DFT results

rev-vdW-DF2//r²SCAN+rVV10 gives the reaction [C5H7N2]* + Ru(tmm)(CO)3 → [C5H7N2]Ru(tmm)(CO)2* + CO (Ru(tmm)(CO)3 = tricarbonyl(trimethylenemethane)ruthenium) at a full inhibitor layer of 1,3-dimethylimidazol-2-ylidene (bound by IMe → C5H7N2* + ½ H2; 3.4 per nm²) on pristine (100) surface of TiN (surface cell area 1.78 nm²) (remark: not checked against measurements; from a constrained structure, not a true saddle; its electronic state is in doubt) an Ea from the adsorbed state of 4.15 eV. ωB97M-V//r²SCAN+rVV10 predicts that the reaction C6H15Si* + H2O → C6H16OSi + H* at a full inhibitor layer of butyl(dimethylamino)dimethylsilane (bound by SiMe2(nBu)(NMe2) + H* → SiC6H15* + C2H7N; 2.5 per nm²) on amorphous HfO₂ with 6.7 OH per 100 Å² of surface (surface cell area 1.19 nm²) (remark: r2SCAN+rVV10 missed its lab check on layers' densities and losses; one patch of a glass that a learned potential made; the saddle may be that of another motion) has an Ea from the adsorbed state of 1.20 eV and a transition-state energy referenced to the reactants at infinite separation of 0.15 eV. optB88-vdW//r²SCAN+rVV10 predicts that the reaction MoOCl4 → MoOCl3* + Cl* (opening one of the surface's Si-O bonds) on amorphous SiO2 with 4.1 F per nm² (1.45 nm² cell) (remark: r2SCAN+rVV10 missed its lab check on barriers; a higher saddle may lie on the way; one patch of a glass that a learned potential made; the slab has a lower form) has an Ea from the adsorbed state of 1.34 eV and a transition-state energy referenced to the reactants at infinite separation of 0.48 eV. optB88-vdW//r²SCAN+rVV10 gives the reaction N-H* + RuO4 → N-RuO3(OH)* on NH₂/H-terminated Si(100)-(2×1) (one of each per dimer, all NH₂ on the same side of the dimer row) (surface cell area 1.18 nm²) (remark: r2SCAN+rVV10 missed its lab check on barriers; a lower, reacted state exists; an electron probably moves on adsorption) an Ea from the adsorbed state of 1.06 eV.